{"compound": "a free-standing (001) film of 6 cation layers cut from polar orthorhombic (Pca21) HfO2", "system": "polar axis c, with 1 × (NH2⁻ added on the positive face and H⁺ added on the negative face) per 26 Å² cell", "method": "PBEsol on r2SCAN+rVV10 geometries", "remark": "not checked against measurements; rough, as the bare film leaves this phase", "energy change from the bare film (per pair of charges put on the faces, taking up NH3, negative if favorable) [eV]": -0.259}